At the PBEsol on HSE06 geometries level, a vacancy of B next to interstitial H in BN (F-43m) (charge -1, spin 1/2, about Cs symmetry, nucleus: B with 4 N at 1.53 to 1.58 Å, 1.53 Å from the atom with the most spin, mean of 2 alike) shows an a$_{iso}$(¹¹B) of -10.9 MHz, a dipolar hyperfine coupling T of ¹¹B (A∥ = a$_{iso}$ + 2T) of 2.17 MHz, a nuclear quadrupole coupling constant of ¹¹B of 0.42 MHz and a site spin magnetisation (Voronoi-cell integration) of 0.001 electrons.